Simulation summary

compound; space group; case; method; remark; result
GaIn2N3; Cc; -; DFT-r2SCAN; -; average volume per atom 14 Å³ per atom
V3Ga2; P4/mbm; (100) surface, 13.0 Å film; DFT-HSE06; doubtful: it includes the strain energy of another functional's geometry; surface energy σ 2.6 J m⁻²
Hf4TaNb3N8; Pm; -; PBEsol+DMFT; -; "maximum PM-phase persistent d-shell moment 0.061 μ_B; largest unscreened (instantaneous) d-shell local moment 1.579 μ_B"
YPtPdIn; F-43m; Zn_Pt defect, 1 in 8; DFT-HSE06; -; substitution energy 1.5 eV
Y3RuAl3Sn2; P31m; neutral v_Sn defect, 27-atom cell; DFT-r2SCAN; -; electronic density of states near the Fermi level (within about 0.4 eV) 0.369 states/eV per atom
Y5NiAu4; P4/mmm; (101) face, 3.4 Å film; DFT-HSE06; -; calculated E_gap 0.0 eV
FrKI2; R-3m; (10-10) face, 12.0 Å film; DFT-r2SCAN; -; surface energy σ 0.2 J m⁻²
CaLaZn; I4mm; -; WC; -; "electronic density of states near the Fermi level (within about 0.2 eV) 0.843 states/eV per atom; Fermi-surface average of v_F 2.841 10⁵ m/s"
Cd4SnS4Se; R3m; (11-20) surface, 5.8 Å film; DFT-r2SCAN; -; "mean distance to the closest neighbouring atom 2.575 angstrom; slab thickness between the outermost nuclei 4.429 angstrom; shortest interatomic distance 2.498 angstrom"
RbZnP; P63/mmc; Ge substituting for P, 1 in 18; DFT (LDA); -; "calculated largest eigenvalue gap in the neighborhood of the Fermi level 0.239 eV; calculated E_LUMO − E_HOMO 0.000 eV"
Li4SSe; P4/mmm; P_S defect, 1 in 4; DFT-r2SCAN; -; "net magnetic moment of the simulation cell (spin only) 1 μ_B; largest atomic spin magnetic moment 0.325 μ_B"
V2WMoS8; P-6m2; neutral Mo-on-V antisite, 36-atom cell, from the pure elements; HSE06+D3(BJ); doubtful: it includes the strain energy of another functional's geometry; formation enthalpy 0.7 eV
LaSc2In3; P4/mmm; Mn_Sc defect, 1 in 8; DFT-r2SCAN; doubtful; substitution energy 0.9 eV
Ba2HfO4; I4/mmm; (001) face, 13.3 Å film; HSE06@PBE; doubtful: the cell, or its vacuum, may be too small for this result; electron affinity (EA) 0.8 eV
SnNi2Se3; P-3m1; -; GAM; -; electronic density of states near the Fermi level (within about 0.4 eV) 0.597 states/eV per atom
SrAgVO4; P21/m; neutral Ag vacancy, 28-atom cell, from the pure elements; DFT-r2SCAN; doubtful: it includes the strain energy of another functional's geometry; formation enthalpy 1.1 eV
HfTe5; -; neutral Te vacancy (site 3 of 5) in a sheet, 30-atom cell; DFT-HSE06; -; "out-of-plane distance between the outermost atoms 4.621 angstrom; mean outward relaxation of the nearest neighbours around the defect -0.085 angstrom; largest atomic shift in the host crystal 1.254 angstrom"
TaIrSi; Pnma; Bi substituting for Ir, 1 in 8; vdW-DF3-opt1; doubtful: it includes the strain energy of another functional's geometry; substitution energy 6.7 eV
VNi2Si3; P-4m2; -; PET-OMat-S (machine-learned potential); -; "elastic constant C44 71.97 GPa; Voigt-Reuss-Hill Poisson ratio ν_VRH 0.318"
RuCu; -; film, in (11-20) orientation,, about 8 Å thick, with Co for the outermost Ru; DFT-PBEsol; -; "electronic density of states near the Fermi level (within about 0.2 eV) 1.294 states/eV per atom; electron spin polarization in an energy window around E_F -8.13 %; largest atomic spin magnetic moment 1.576 μ_B"
Li2SeI6; R-3; atomically thin sheet, 2 layers; rVV10; -; calculated E_gap 1.4 eV
TaW6; R-3; -; OFR2; doubtful: it includes the strain energy of another functional's geometry; enthalpy of formation 0.0 eV/atom
NaLa2C3O9F; P-6m2; S_O defect (3-fold site), 1 in 27; r2SCAN+rVV10; -; "calculated largest eigenvalue gap in the neighborhood of the Fermi level 3.939 eV; calculated E_LUMO − E_HOMO 3.939 eV"
Zn5Cd3Hg2Se2Te8; Pm; -; DFT-PBEsol; -; "average distance from Cd to its 4 nearest neighbors 2.743 angstrom; average distance from Zn to its 4 nearest neighbors 2.615 angstrom"